DFT results

hybrid DFT (HSE06) predicts that a Ga–W defect pair (Ga_Hf–W_Hf) in HZO (HfZrO4) (Pc) (polar orthorhombic phase, Hf and Zr in alternate (001) planes, charge 0, spin 1/2, about C1 symmetry, nucleus: Zr with 7 O at 2.06 to 2.27 Å, 3.39 Å from the atom with the most spin) (remark: hardly checked against measurements for such a metal; the isotropic part is numerically unsure by about 3 MHz; the isotropic part lacks core polarization) has an A(⁹¹Zr) principal value (smallest in magnitude) of -7.56 MHz, an A(⁹¹Zr) principal value (middle in magnitude) of -8.42 MHz and an A(⁹¹Zr) principal value (largest in magnitude) of -10.3 MHz.